{"formula": "(101)-oriented α-cristobalite SiO₂ with 4.9 single surface silanol groups per square nanometer", "case": "etch step (*O)3GeF + HCl(g) → (*O)2GeClF + *OH (HCl breaking the Ge-O back bond; Ge in place of the reacting Si atom), simulation box with 1.63 nm² in-plane area", "xc": "r2SCAN+rVV10", "calculated initial thin-slab band gap including surface states [eV]": 6.29, "calculated E_g of the thin slab at the TS, surface states included [eV]": 4.96, "calculated gap between the highest occupied and lowest unoccupied levels of the thin slab with adsorbed products, including surface states [eV]": 5.92}